We ran DFT (PBE) on HgPdCs2I6 (I4/mmm) (remark: doubtful) and found that its reciprocal of the direction-averaged inverse hole effective mass is 1.309 mₑ.